Computed values

crystal	space group	theory	remark	top optical phonon [cm⁻¹]
HgTlAsSe	No. 160	PET-OMAD-S (machine-learned potential)	without LO-TO splitting	190